Computed values

According to r2SCAN+rVV10, SbPo (Fm-3m, cubic) has a formation energy from the elements of 0.1 eV/atom.
At the r²SCAN level, BiHfOF<sub>5</sub> (P2<sub>1</sub>/m, monoclinic) shows a formation energy from the elements of -3.2 eV/atom.